Crystal & System & Theory & Remark & Ea relative to separately adsorbed reactants [eV] \\
\hline
surface reaction MoO₂Cl₂(ads) + Zn(ads) → MoO₂Cl(ads) + ZnCl(ads) on Mo(110) bearing 14.3 preadsorbed Zn per nm² & surface cell area 1.12 nm² & r2SCAN+rVV10//rev-vdW-DF2 & the same calculation in rev-vdW-DF2 missed its lab check on clean surfaces' barriers; the barrier may be too low, as DFT didn't follow the whole path; DFT didn't follow the whole path; the top lies below the separated reactants or products & -0.14 \\
Cl transfer from TiCpCl3* to Al(CH₃)₂* giving TiCpCl2* and Al(CH₃)₂Cl* on Al-terminated γ-TiAl(110) & - & rev-vdW-DF2 & this method missed its lab check; only an estimate, as no saddle converged; the top lies below the separated reactants or products & -0.03 \\
surface reaction MoF₅(ads) + SiI₃(ads) → MoF₄(ads) + SiFI₃(ads) on Si-terminated Mo₃Si(110) & - & r2SCAN+rVV10//rev-vdW-DF2 & the same calculation in rev-vdW-DF2 missed its lab check & 1.22 \\
surface reaction CHCHCHC(CH)CHC(ads) + O(ads) → CCHCHC(CH)CHC(ads) + OH(ads) on Rh(111) & - & r2SCAN+rVV10//rev-vdW-DF2 & the same calculation in rev-vdW-DF2 missed its lab check; the slab's lower magnetic state isn't used & 1.54 \\
the reaction CH3C(CH2)O* + O* → CH3C(CH)O* + OH* on Ru(0001) & - & RPBE//rev-vdW-DF2 & - & 1.11 \\
the reaction Al(C2H5)3Cl* + ScCl2* → Al(C2H5)2Cl* + Sc(C2H5)Cl2* on Al/Sc-terminated Al3Sc(111) & - & RPBE//rev-vdW-DF2 & the saddle is only one stage's, and another may be higher; DFT didn't follow the whole path & 0.29 \\
reaction H2* + O* → OH* + H* on Mo/Si-terminated tetragonal MoSi2(110) & - & r2SCAN+rVV10//rev-vdW-DF2 & the same calculation in rev-vdW-DF2 missed its lab check & 1.11 \\
reaction Ir(C2H4)2(Cp)* + O* → Ir(C2H4)2* + cyclo[CH(O)CHCHCHCH]* on Ir(211) & - & optB88-vdW//rev-vdW-DF2 & the same calculation in rev-vdW-DF2 missed its lab check; only an estimate, as no saddle converged & 1.07 \\
surface reaction CH₂CH(ads) + O(ads) → C₂H₂(ads) + OH(ads) on Co(0001) & - & RPBE//rev-vdW-DF2 & - & 0.96 \\
surface step NiCl* + H* → Ni* + HCl* on NiAl(110) terminated by both Al and Ni & - & optB88-vdW//rev-vdW-DF2 & the same calculation in rev-vdW-DF2 missed its lab check; only an estimate, as no saddle converged; the top lies below the separated reactants or products & 1.46 \\
reaction Cu(acac)* + H* → Cu* + Hacac* on Cu(111) & Hacac: acetylacetone (enol), acac: acetylacetonate & optB88-vdW//rev-vdW-DF2 & the same calculation in rev-vdW-DF2 missed its lab check; the saddle is only one stage's, and another may be higher; DFT didn't follow the whole path & 0.92 \\